Crystal & Space group & Theory & Result \\
\hline
Sc2GaN3 & #139 & GGA-PBEsol & average volume per atom 10.7 Å³ per atom \\
In2GaP3 & #119 & GGA-PBE & computed minimum vertical band gap 0.635 eV \\